Calculated properties

hybrid DFT (HSE06) gives InGa2BAs4 [R3m] (-2.4% biaxial strain in the (0001) plane) a total energy per atom referenced to zero strain of 12.92 meV atom⁻¹ and an average in-plane stress (tensile positive) of -4.100 GPa.